Simulation summary

Cd3Mg3Sn2Zn4 in I4/mmm, No. 139 by BLYP (remark: doubtful: it includes the strain energy of another functional's geometry) => energy of mixing from Mg3Zn2Sn and Cd3Zn2Sn in the P4/mmm structure -9.942 meV/atom